DFT results

Within DFT (r2SCAN), a neutral Bi-on-S antisite (next to 3 Bi, 2 In and 1 Sb) in a sheet of Bi2InSbS2Te4 (20-atom cell) (remark: doubtful) is found to have a total magnetization of the cell of 0.110 μB and a largest local magnetic moment (spin contribution) of 0.017 μB. Ni6AuCu2Sn3 (space group P-3m1) was studied in MACE-MPA-0 (machine-learned potential), where its min. optical phonon freq. at Γ (imag. as negative) equals 41.95 cm-1. Within PBE+D3, TeO₂(001) surface (space group No. 96) (9.3 Å thick layer) is found to have a VBM depth below vacuum of 5.26 eV. A V(Rb)⁰ center (next to 3 As, 1 P and 7 Rb) in Rb₆PAs (space group No. 187) (24-atom supercell) was studied in PBEsol+D3(BJ), where its density of states within about 0.4 eV of the Fermi energy equals 0.368 states/eV per atom.